Simulation summary

Cd2ZnTi (P4/mmm), cell parameters taken from TiZnIn2 by HSE06 (remark: doubtful: differences from other cells or methods may come from unequal k-meshes, smearings or other settings) -> elastic constant C44 55.69 GPa